First-principles data

According to DFT-PBE, the O_N defect (next to 3 Si) in ordered Ge1.5Si1.5N4 in P-6 (on 1 of 16 sublattice sites) has a substitution energy of 0.3 eV.
According to PET-MAD-S 1.6 (machine-learned potential), Mg substituting for In in Y2ScInN4 in I-4m2 (1 in 4) has a substitution energy of -1.4 eV.
At the PET-OMat-S (machine-learned potential) level, the Li_Ge defect in MgGePb2N4 in I-4 (on 1 of 4 sublattice sites) shows a substitution energy of 1.1 eV.
According to PET-OMat-S (machine-learned potential), the P_Ge defect in alpha-germanium (on 1 of 32 sublattice sites) has a substitution energy of 0.2 eV.
According to SevenNet-0 (machine-learned potential), vanadium at the tungsten position in ditungsten boride in I4/mcm (on 1 of 16 sublattice sites) has a substitution energy of -0.4 eV.
At the PET-OMAD-S (machine-learned potential) level, the Si_Sn defect in tetragonal rutile stannic oxide (on 1 of 8 sublattice sites) shows a substitution energy of -2.0 eV.
At the PET-OMat-S (machine-learned potential) level, the Tl_Ba defect in cubic barium tin oxide (on 1 of 8 sublattice sites) shows a substitution energy of 5.9 eV.
According to PW91, the N_O defect (site 2 of 4) in ZrSi3O8 in C2 (on 1 of 16 sublattice sites) (remark: doubtful: it includes the strain energy of another functional's geometry) has a substitution energy of 5.3 eV.
According to DFT-r2SCAN, the Zr_Ti defect in TiTaSi4 in F222 (on 1 of 6 sublattice sites) has a substitution energy of 0.2 eV.
According to DFT-r2SCAN, the Sn_In defect (site 3 of 3) in ordered In0.5Al0.5N in P3m1 (on 1 of 9 sublattice sites) has a substitution energy of 1.3 eV.
According to DFT-PBE, the Te_P defect in ordered Ga0.5In0.5P in C2/m (on 1 of 18 sublattice sites) has a substitution energy of -0.1 eV.
At the DFT (LDA) level, the Pb_Al defect in C15 CaAl2 in Fd-3m (on 1 of 32 sublattice sites) shows a substitution energy of 0.1 eV.
According to r2SCAN+D3(BJ), the Bi_As defect in thortveitite-type magnesium pyroarsenate (on 1 of 6 sublattice sites) (remark: doubtful: it includes the strain energy of another functional's geometry) has a substitution energy of 3.4 eV.
At the r2SCAN+rVV10 level, the Ta_Ti defect in TiSnS2Se2 in P3m1 (on 1 of 4 sublattice sites) shows a substitution energy of 1.1 eV.
At the MACE-MPA-0 (machine-learned potential) level, Fe substituting for Pd in LiPd2Cu in Fm-3m (1 in 16) shows a substitution energy of 1.1 eV.
At the DFT-PBEsol level, Sn substituting for Al in In2GaAlP4 in P3m1 (1 in 4) shows a substitution energy of 1.6 eV.